Q: What does PBE give for the (100) face of orthorhombic PtSi (11.2 Å thick film)?
A: The workfunction is 5.05 eV.
As measured, PtSi (Pnma) has a work function of 4.97 eV.

Task: estimate the PBEsol result for Bi1 Na1 O6 Sn1 Ti1 (R3, No. 146).
Answer: heat of formation -2.07 eV atom⁻¹

Task: estimate the r²SCAN+D3(BJ) result for the (110) face of cubic AlP (3.9 Å thick film).
Answer: valence band maximum below the vacuum level 6.30 eV

Q: What does HSE06@PBE give for a thin (100)-oriented layer of O2 Zr1 (~10 Å thick, outermost O replaced by Se)?
A: The valence band maximum below the vacuum level is 6.17 eV.